First-principles data

Calculations on NiMoO₃ in R3̄, No. 148 (biaxially strained by -2% in the (0001) plane) with PBEsol (remark: without LO-TO splitting) yield a top zone-centre optical mode of 649 cm⁻¹.
With HSE06, we obtain for BaPbSe₂ in P6₃/mmc, No. 194 (remark: without LO-TO splitting) a top zone-centre optical mode of 170 cm⁻¹.